1. L10 TiAl(101) / 7.2 O atoms per nm² / L10 TiAl(101) junction, listed from the bottom up, close-packed rows parallel, the two leads aligned: DFT-r2SCAN (remark: an idealized interface) mean Bader charge of the interlayer's O atoms -1.61 e, d_min(O-Al) 1.84 Å, d_min(O-Ti) 2.02 Å